Formula	Symmetry	Case	experimental value	Method	Remark	Result
MoGeSi	I4mm	neutral Ge vacancy, 27-atom cell, from the pure elements	-	DFT (PBEsol)	-	formation enthalpy 2.78 eV
GeBi2Te4	#160	-	GeBi2Te4 (hexagonal, R-3m): density = 7.54 g/cm³ (experimental density)	rev-vdW-DF2	-	a-axis length 4.353 Å; lattice parameter c 41.58 Å; volumetric mass density 7.310 g/cc; average nearest-neighbor distance ⟨dNN⟩ 3.039 Å; mean layer spacing 13.86 Å
B20 nickel monosilicide	#198	-	-	DFT-LDA	-	density of states N(E) averaged over approximately EF ± 0.2 eV 0.335 states/eV per atom
Sb2Te3	Pnma	sheet, 2 layers	-	PBE+D3(BJ)	-	cleavage energy 0.55 J/m^2
Pt2Al3	P-3m1	(10-10) surface, 7.3 Å film	-	DFT (PBE)	doubtful	density of states N(E) averaged over approximately EF ± 0.2 eV 0.269 states/eV per atom
Cd5SeTe4	#160	-	-	bond-order (force field)	-	polycrystalline shear modulus in the Voigt-Reuss-Hill approximation 16.80 GPa; E_Hill 44.11 GPa; elastic stiffness coefficient c11 64.01 GPa; elastic stiffness coefficient c12 28.72 GPa; elastic stiffness coefficient c13 25.39 GPa; elastic stiffness coefficient c33 66.90 GPa
TaNb3As6P2	Cm	-	-	MACE-MPA-0 (machine-learned potential)	-	V/N 17.6 Å³/atom
kieserite-type MgH2SeO5	-	-	-	HSE06@PBE	-	calculated widest DOS gap near the Fermi level EF 5.419 eV; calculated electronic gap between occupied and empty levels 5.419 eV
TiSnSe4	-	two-dimensional structure	-	r2SCAN meta-GGA	-	density of states N(E) averaged over approximately EF ± 0.4 eV 0.212 states/eV per atom
GeSi3C3Sn	#156	neutral C monovacancy (next to 1 Si), 32-site supercell	-	DFT (PBEsol)	-	density of states N(E) averaged over approximately EF ± 0.4 eV 0.193 states/eV per atom
Nb2WMo	#10	-	-	AM05	-	density of states N(E) averaged over approximately EF ± 0.4 eV 0.689 states/eV per atom
Li (elemental lithium)	#225	(001) slab, 17.2 Å thick film	Li (phase not stated): work function = 2.9 eV (polycrystal, flagged as not well substantiated, field emission)	r2SCAN meta-GGA	-	vacuum work function 3.15 eV